Computed values

When the (11-1) CS3Tl2 surface (C2/c, no. 15) (S-terminated, with TlS beneath, from the bulk band edges) is calculated with HSE06 hybrid DFT, the E_vac − E_VBM is 5.65 eV.
We ran HSE06 hybrid DFT on the (100) surface of orthorhombic BaSi2 (Pnma) (ending in Ba over Si, from the bulk band edges) and found that its E_vac − E_VBM is 3.04 eV.
We ran HSE06 hybrid DFT on the (110) MoO7Sc3 surface (C2221, no. 20) (O-terminated, with 2 O and 2 Sc beneath, from the bulk band edges) and found that its E_vac − E_VBM is 5.77 eV.
When the (010) surface of RuP2O7 (P-1) (ending in O over O, from the bulk band edges) is calculated with HSE06 hybrid DFT, the E_vac − E_VBM is 10.01 eV.